With GGA-PBEsol, we obtain for YInO3 (R32) a compression modulus of 156 GPa.

With GGA-PBEsol, we obtain for Fe3GaN (Pm-3m, no. 221) (remark: doubtful: a missing or small moment may come from starting with too little spin, or none) a compression modulus of 277 GPa.

Calculations on AuInSn3 (Cc, no. 9) with PET-MAD-S 1.6 (machine-learned potential) yield a compression modulus of 55 GPa.

With LDA, we obtain for B2NP (P3m1) a compression modulus of 227 GPa.

Calculations on CrMoC2 (P4/mmm, no. 123) with GGA-PBEsol yield a compression modulus of 310 GPa.

Calculations on Hf2Zr2TiSe10 (R-3m, no. 166) with SevenNet-l3i5 (machine-learned potential) (remark: doubtful: it relaxed to a cell whose proportions differ from the given one's by over 8%) yield a compression modulus of 81 GPa.

With GGA-PBEsol, we obtain for Ge9Si (I-4m2) a compression modulus of 64 GPa.

With LDA, we obtain for Al2NP (P3m1, no. 156) a compression modulus of 118 GPa.

Calculations on Ag with GGA-PBEsol yield a compression modulus of 120 GPa. Experiment gives it a bulk modulus of 103.6 GPa.

Calculations on InN with PET-MAD-S 1.6 (machine-learned potential) yield a compression modulus of 139 GPa. In experiments on it, the bulk modulus is 144 GPa (wurtzite, X-ray diffraction).

Calculations on Ta5VN3 (Cm, no. 8) with MACE-MPA-0 (machine-learned potential) yield a compression modulus of 294 GPa.

With PET-MAD-S 1.6 (machine-learned potential), we obtain for GaLuO3 (R3, no. 146) (at the lattice parameters of GaScO3) a compression modulus of 209 GPa.